Simulation summary

With DFT (PBEsol), we obtain for HfNi2Si2 (I4/mmm) (+1% biaxial strain in the (100) plane) a lattice parameter c of 9.700 Å, a crystallographic density Dx of 8.760 g/cm3, an avg. NN distance rNN of 2.371 Å, a shortest bond length from Hf to its first coordination sphere of 2.865 Å, a longest Hf–neighbour distance in the first coordination sphere of 3.085 Å and an out-of-plane strain normal to (100) of -1.073 %.
Calculations on tetragonal Sr2TiRuO6 (No. 87) (-1% equibiaxial strain in (110)) with DFT (PBE) yield a lattice parameter c of 7.809 Å, a crystallographic density Dx of 5.779 g/cm3, an avg. NN distance rNN of 2.102 Å, a shortest bond length from O to its first coordination sphere of 1.939 Å, a longest O–neighbour distance in the first coordination sphere of 1.992 Å and an out-of-plane strain normal to (110) of 0.677 %.